DFT results

Formula; System; Theory; Remark; Gibbs energy ΔG at 25 °C of transition state 3 (gallium–oxygen bond cleavage accompanied by hydrogen transfer) referenced to infinitely separated reactants [kJ mol⁻¹]
the aqueous cleavage of the Ga-O bond of Ga(OH)2(H2O)-OIn(OH)2(H2O) (a cluster model of an oxide of In, Ga, Zn or Sn, such as IGZO or ITO) by HF with H3O⁺; 3 further explicit waters, etchant at 1 mol/L, its parts already together, a path on which the metal first binds the new group; r2SCAN-D4/SMD//B3LYP-D4; "this method missed its lab check; in ωB97M-V/SMD it lies below a neighboring minimum, so is no barrier from that side; includes the metal's uptake of water; the metal may hold too few waters; forms with a further bridge, which can be much lower, were left out"; -75.3